[r2SCAN] PdGaGe (F-43m): Drude plasma energy ħΩ_p = 7.46 eV, RMS Fermi velocity = 11.2 ×10⁵ m/s, ρ0 × λ = 10.3 ×10⁻¹⁶ Ω m²
[r2SCAN] Ca2AgGeSi2 (Fmmm): Drude plasma energy ħΩ_p = 1.95 eV, RMS Fermi velocity = 4.89 ×10⁵ m/s, ρ0 × λ = 65.5 ×10⁻¹⁶ Ω m², minimum plasma frequency = 1.64 eV, highest plasma frequency ωp in any direction = 2.40 eV, ρ × λ (best axis) = 45.0 ×10⁻¹⁶ Ω m²
[r2SCAN] Ti4Sn2BN (P-3m1): Drude plasma energy ħΩ_p = 4.01 eV, RMS Fermi velocity = 4.75 ×10⁵ m/s, ρ0 × λ = 15.7 ×10⁻¹⁶ Ω m², minimum plasma frequency = 2.60 eV, highest plasma frequency ωp in any direction = 4.55 eV, ρ × λ (best axis) = 12.0 ×10⁻¹⁶ Ω m²
[r2SCAN] Ca8Pt2Bi (C2/m): Drude plasma energy ħΩ_p = 2.13 eV, RMS Fermi velocity = 3.23 ×10⁵ m/s, ρ0 × λ = 37.8 ×10⁻¹⁶ Ω m², minimum plasma frequency = 1.88 eV, highest plasma frequency ωp in any direction = 2.33 eV, ρ × λ (best axis) = 31.2 ×10⁻¹⁶ Ω m²
[r2SCAN] Y2CoZn2 (C2/m): Drude plasma energy ħΩ_p = 2.51 eV, RMS Fermi velocity = 2.79 ×10⁵ m/s, ρ0 × λ = 23.9 ×10⁻¹⁶ Ω m², minimum plasma frequency = 1.67 eV, highest plasma frequency ωp in any direction = 3.22 eV, ρ × λ (best axis) = 16.1 ×10⁻¹⁶ Ω m²
[r2SCAN] Ba-Ag-Au compound BaAg3Au (I4mm): Drude plasma energy ħΩ_p = 4.50 eV, RMS Fermi velocity = 8.04 ×10⁵ m/s, ρ0 × λ = 20.5 ×10⁻¹⁶ Ω m², minimum plasma frequency = 4.12 eV, highest plasma frequency ωp in any direction = 4.68 eV, ρ × λ (best axis) = 19.3 ×10⁻¹⁶ Ω m²
[r2SCAN] Mn-Co compound MnCo (Pmm2): Drude plasma energy ħΩ_p = 3.39 eV, RMS Fermi velocity = 3.03 ×10⁵ m/s, ρ0 × λ = 14.5 ×10⁻¹⁶ Ω m², minimum plasma frequency = 3.06 eV, highest plasma frequency ωp in any direction = 3.66 eV, ρ × λ (best axis) = 12.7 ×10⁻¹⁶ Ω m²
[r2SCAN+rVV10] MgSc6Te8 (Fm-3m): Drude plasma energy ħΩ_p = 3.46 eV, RMS Fermi velocity = 5.54 ×10⁵ m/s, ρ0 × λ = 23.7 ×10⁻¹⁶ Ω m²
[r2SCAN] rubidium silver fluoride Rb3Ag2F6 (I4/mmm): Drude plasma energy ħΩ_p = 2.06 eV, RMS Fermi velocity = 4.54 ×10⁵ m/s, ρ0 × λ = 52.9 ×10⁻¹⁶ Ω m², minimum plasma frequency = 0.01 eV, highest plasma frequency ωp in any direction = 2.52 eV, ρ × λ (best axis) = 35.2 ×10⁻¹⁶ Ω m²
[r2SCAN] Sc-Co-Pt compound Sc4CoPt3 (Pmmm): Drude plasma energy ħΩ_p = 4.00 eV, RMS Fermi velocity = 5.81 ×10⁵ m/s, ρ0 × λ = 19.2 ×10⁻¹⁶ Ω m², minimum plasma frequency = 1.77 eV, highest plasma frequency ωp in any direction = 6.01 eV, ρ × λ (best axis) = 9.26 ×10⁻¹⁶ Ω m²
[r2SCAN] Ti4C2ON (P2/m): Drude plasma energy ħΩ_p = 5.25 eV, RMS Fermi velocity = 5.44 ×10⁵ m/s, ρ0 × λ = 10.2 ×10⁻¹⁶ Ω m², minimum plasma frequency = 4.30 eV, highest plasma frequency ωp in any direction = 5.80 eV, ρ × λ (best axis) = 8.54 ×10⁻¹⁶ Ω m²
[r2SCAN] V-Pd-Pt compound VPdPt (Cmcm): Drude plasma energy ħΩ_p = 3.56 eV, RMS Fermi velocity = 3.64 ×10⁵ m/s, ρ0 × λ = 15.4 ×10⁻¹⁶ Ω m², minimum plasma frequency = 2.74 eV, highest plasma frequency ωp in any direction = 4.14 eV, ρ × λ (best axis) = 11.8 ×10⁻¹⁶ Ω m²
[r2SCAN] Ir-Zn compound IrZn4 (C2/c): Drude plasma energy ħΩ_p = 3.85 eV, RMS Fermi velocity = 4.74 ×10⁵ m/s, ρ0 × λ = 17.5 ×10⁻¹⁶ Ω m², minimum plasma frequency = 3.46 eV, highest plasma frequency ωp in any direction = 4.18 eV, ρ × λ (best axis) = 15.4 ×10⁻¹⁶ Ω m²
[r2SCAN] nickel zinc silicide Ni12ZnSi3 (P4/mmm): Drude plasma energy ħΩ_p = 2.46 eV, RMS Fermi velocity = 2.08 ×10⁵ m/s, ρ0 × λ = 20.3 ×10⁻¹⁶ Ω m², minimum plasma frequency = 2.01 eV, highest plasma frequency ωp in any direction = 2.65 eV, ρ × λ (best axis) = 17.7 ×10⁻¹⁶ Ω m²
[r2SCAN] Sc2RhAs2 (P63/mmc): Drude plasma energy ħΩ_p = 3.82 eV, RMS Fermi velocity = 6.49 ×10⁵ m/s, ρ0 × λ = 22.4 ×10⁻¹⁶ Ω m², minimum plasma frequency = 2.33 eV, highest plasma frequency ωp in any direction = 5.74 eV, ρ × λ (best axis) = 10.5 ×10⁻¹⁶ Ω m²
[r2SCAN] BaCu5Au7 (Imm2): Drude plasma energy ħΩ_p = 4.21 eV, RMS Fermi velocity = 7.15 ×10⁵ m/s, ρ0 × λ = 21.4 ×10⁻¹⁶ Ω m², minimum plasma frequency = 3.54 eV, highest plasma frequency ωp in any direction = 4.61 eV, ρ × λ (best axis) = 18.9 ×10⁻¹⁶ Ω m²
[r2SCAN] Nb-Zn compound Nb6Zn7 (R-3m): Drude plasma energy ħΩ_p = 2.28 eV, RMS Fermi velocity = 3.14 ×10⁵ m/s, ρ0 × λ = 32.4 ×10⁻¹⁶ Ω m², minimum plasma frequency = 2.02 eV, highest plasma frequency ωp in any direction = 2.73 eV, ρ × λ (best axis) = 25.0 ×10⁻¹⁶ Ω m²
[r2SCAN] Au-Ga-Sn compound AuGaSn (P-1): Drude plasma energy ħΩ_p = 5.55 eV, RMS Fermi velocity = 9.23 ×10⁵ m/s, ρ0 × λ = 15.8 ×10⁻¹⁶ Ω m², minimum plasma frequency = 4.61 eV, highest plasma frequency ωp in any direction = 6.25 eV, ρ × λ (best axis) = 13.2 ×10⁻¹⁶ Ω m²
[r2SCAN] Dy-Au-Sn compound Dy2Au2Sn (P4_2/mnm): Drude plasma energy ħΩ_p = 3.41 eV, RMS Fermi velocity = 5.37 ×10⁵ m/s, ρ0 × λ = 25.0 ×10⁻¹⁶ Ω m², minimum plasma frequency = 2.84 eV, highest plasma frequency ωp in any direction = 4.33 eV, ρ × λ (best axis) = 14.9 ×10⁻¹⁶ Ω m²
[r2SCAN] nickel iridium germanide Ni5IrGe2 (Pbam): Drude plasma energy ħΩ_p = 1.97 eV, RMS Fermi velocity = 1.72 ×10⁵ m/s, ρ0 × λ = 24.9 ×10⁻¹⁶ Ω m², minimum plasma frequency = 1.95 eV, highest plasma frequency ωp in any direction = 2.01 eV, ρ × λ (best axis) = 22.7 ×10⁻¹⁶ Ω m²
[r2SCAN] Ca-Au-Sn compound Ca3Au4Sn4 (Immm): Drude plasma energy ħΩ_p = 3.83 eV, RMS Fermi velocity = 5.95 ×10⁵ m/s, ρ0 × λ = 21.2 ×10⁻¹⁶ Ω m², minimum plasma frequency = 3.55 eV, highest plasma frequency ωp in any direction = 4.29 eV, ρ × λ (best axis) = 17.5 ×10⁻¹⁶ Ω m²
[r2SCAN] HfNb2Mo2 (Cmcm): Drude plasma energy ħΩ_p = 5.92 eV, RMS Fermi velocity = 4.69 ×10⁵ m/s, ρ0 × λ = 7.28 ×10⁻¹⁶ Ω m², minimum plasma frequency = 4.83 eV, highest plasma frequency ωp in any direction = 6.79 eV, ρ × λ (best axis) = 5.54 ×10⁻¹⁶ Ω m²
[r2SCAN] NiPt4Al (Cmmm): Drude plasma energy ħΩ_p = 5.52 eV, RMS Fermi velocity = 5.81 ×10⁵ m/s, ρ0 × λ = 10.6 ×10⁻¹⁶ Ω m², minimum plasma frequency = 4.45 eV, highest plasma frequency ωp in any direction = 6.02 eV, ρ × λ (best axis) = 9.04 ×10⁻¹⁶ Ω m²
[r2SCAN] sodium iridium sulfide NaIr4S8 (Cm): Drude plasma energy ħΩ_p = 1.40 eV, RMS Fermi velocity = 2.19 ×10⁵ m/s, ρ0 × λ = 60.3 ×10⁻¹⁶ Ω m², minimum plasma frequency = 0.53 eV, highest plasma frequency ωp in any direction = 2.14 eV, ρ × λ (best axis) = 27.7 ×10⁻¹⁶ Ω m²